Calculated properties

1. zinc-blende GaAs in F-43m: r2SCAN with HSE06 band edges Fermi-level limit for hole doping measured upward from the top of the valence band -0.92 eV, n-type Fermi-level limit below the conduction band edge -0.34 eV
2. Sr₂RhTaO₆ in I4/m, No. 87: r2SCAN with HSE06 band edges Fermi-level limit for hole doping measured upward from the top of the valence band 0.63 eV, n-type Fermi-level limit below the conduction band edge 0.84 eV
3. SrS₃ in P4̄2₁m, No. 113: r2SCAN with HSE06 band edges (remark: only lower bounds) Fermi-level limit for hole doping measured upward from the top of the valence band -0.25 eV, n-type Fermi-level limit below the conduction band edge 1.08 eV
4. ScWN₃ in R3c, No. 161: r2SCAN with HSE06 band edges Fermi-level limit for hole doping measured upward from the top of the valence band 1.59 eV, n-type Fermi-level limit below the conduction band edge 0.18 eV
5. SrTe₃O₈ in P4₂/m, No. 84: r2SCAN with HSE06 band edges Fermi-level limit for hole doping measured upward from the top of the valence band 1.12 eV, n-type Fermi-level limit below the conduction band edge 1.61 eV
6. Sr3GeO5 in P4/ncc: r2SCAN with HSE06 band edges (remark: only lower bounds) Fermi-level limit for hole doping measured upward from the top of the valence band 0.86 eV, n-type Fermi-level limit below the conduction band edge 0.74 eV
7. luzonite-type InGa₃As₄: r2SCAN+rVV10 with HSE06 band edges Fermi-level limit for hole doping measured upward from the top of the valence band -0.71 eV, n-type Fermi-level limit below the conduction band edge -0.61 eV
8. Ga3AlO6 in R-3: r2SCAN with HSE06 band edges Fermi-level limit for hole doping measured upward from the top of the valence band 1.38 eV, n-type Fermi-level limit below the conduction band edge 0.28 eV
9. MgHgCd₂S₄ in I4̄2m, No. 121: r2SCAN+rVV10 with HSE06 band edges Fermi-level limit for hole doping measured upward from the top of the valence band 0.24 eV, n-type Fermi-level limit below the conduction band edge -0.19 eV
10. Mg₅CdS₆ in C2/m, No. 12: r2SCAN with HSE06 band edges Fermi-level limit for hole doping measured upward from the top of the valence band 0.04 eV, n-type Fermi-level limit below the conduction band edge 0.67 eV
11. SnGe₃O₈ in Immm, No. 71: r2SCAN with HSE06 band edges Fermi-level limit for hole doping measured upward from the top of the valence band 1.00 eV, n-type Fermi-level limit below the conduction band edge -1.41 eV
12. LuBiO₃ in Pnma, No. 62: r2SCAN with HSE06 band edges Fermi-level limit for hole doping measured upward from the top of the valence band 0.65 eV
13. Ge₄Te₃Se in R3m, No. 160: r2SCAN+rVV10 with HSE06 band edges Fermi-level limit for hole doping measured upward from the top of the valence band -0.31 eV, n-type Fermi-level limit below the conduction band edge 0.71 eV
14. β-SnB₄O₇: r2SCAN with HSE06 band edges Fermi-level limit for hole doping measured upward from the top of the valence band 0.67 eV, n-type Fermi-level limit below the conduction band edge 2.27 eV
15. α-LaB₃O₆: r2SCAN with HSE06 band edges (remark: only lower bounds) Fermi-level limit for hole doping measured upward from the top of the valence band 1.30 eV, n-type Fermi-level limit below the conduction band edge 2.34 eV
16. BN in P6₃/mmc, No. 194: r2SCAN+rVV10 with HSE06 band edges (remark: The perfect crystal gains by a distortion that a defect or a carrier set off in another calculation, so it is probably unstable at 0 K, and these numbers are for the undistorted form) Fermi-level limit for hole doping measured upward from the top of the valence band -2.47 eV
17. RbPaS₃ in Pm3̄m, No. 221: r2SCAN+rVV10 with HSE06 band edges (remark: only lower bounds) Fermi-level limit for hole doping measured upward from the top of the valence band -0.17 eV, n-type Fermi-level limit below the conduction band edge -0.14 eV
18. scheelite-type LuVO4 in I41/a: r2SCAN with HSE06 band edges (remark: only lower bounds) Fermi-level limit for hole doping measured upward from the top of the valence band 1.27 eV, n-type Fermi-level limit below the conduction band edge -0.31 eV
19. In₂Se₃ in Imm2, No. 44: r2SCAN+rVV10 with HSE06 band edges Fermi-level limit for hole doping measured upward from the top of the valence band -0.05 eV, n-type Fermi-level limit below the conduction band edge -0.60 eV
20. SrSnO₃ in Cmcm, No. 63: r2SCAN with HSE06 band edges Fermi-level limit for hole doping measured upward from the top of the valence band 1.07 eV, n-type Fermi-level limit below the conduction band edge 0.12 eV
21. BeGeN₂ in Pna2₁, No. 33: r2SCAN with HSE06 band edges Fermi-level limit for hole doping measured upward from the top of the valence band 1.05 eV, n-type Fermi-level limit below the conduction band edge 1.92 eV
22. Sr₂CrN₃ in P1̄, No. 2: r2SCAN with HSE06 band edges (remark: only lower bounds) Fermi-level limit for hole doping measured upward from the top of the valence band -0.41 eV, n-type Fermi-level limit below the conduction band edge -0.55 eV
23. YSc₃O₆ in P2₁/m, No. 11: r2SCAN with HSE06 band edges Fermi-level limit for hole doping measured upward from the top of the valence band 0.84 eV, n-type Fermi-level limit below the conduction band edge -0.88 eV
24. Sr₂TaN₃ in Cmc2₁, No. 36: r2SCAN with HSE06 band edges Fermi-level limit for hole doping measured upward from the top of the valence band 0.50 eV, n-type Fermi-level limit below the conduction band edge -0.50 eV
25. Ag₂HgSnTe₂S₂ in C2, No. 5: r2SCAN+rVV10 with HSE06 band edges Fermi-level limit for hole doping measured upward from the top of the valence band 0.18 eV, n-type Fermi-level limit below the conduction band edge -0.09 eV
26. Ge3O4 in P42/mbc: r2SCAN with HSE06 band edges Fermi-level limit for hole doping measured upward from the top of the valence band 0.33 eV, n-type Fermi-level limit below the conduction band edge 1.20 eV
27. KLaS₂ in R3̄m, No. 166: r2SCAN+rVV10 with HSE06 band edges Fermi-level limit for hole doping measured upward from the top of the valence band 0.89 eV, n-type Fermi-level limit below the conduction band edge -0.18 eV
28. Tb₇RhI₁₂ in R3̄, No. 148: r2SCAN+rVV10 with HSE06 band edges Fermi-level limit for hole doping measured upward from the top of the valence band -1.04 eV, n-type Fermi-level limit below the conduction band edge -0.18 eV
29. SrCaF₄ in R3̄m, No. 166: r2SCAN with HSE06 band edges (remark: only lower bounds) Fermi-level limit for hole doping measured upward from the top of the valence band 0.58 eV
30. MgInAlTe₄ in I4̄, No. 82: r2SCAN+rVV10 with HSE06 band edges Fermi-level limit for hole doping measured upward from the top of the valence band 0.81 eV, n-type Fermi-level limit below the conduction band edge 0.47 eV
31. Zn₂TeSe in P4̄m2, No. 115: r2SCAN+rVV10 with HSE06 band edges Fermi-level limit for hole doping measured upward from the top of the valence band -0.53 eV, n-type Fermi-level limit below the conduction band edge -0.01 eV
32. CdAlAsSe in R3m, No. 160: r2SCAN+rVV10 with HSE06 band edges Fermi-level limit for hole doping measured upward from the top of the valence band 0.61 eV, n-type Fermi-level limit below the conduction band edge 0.12 eV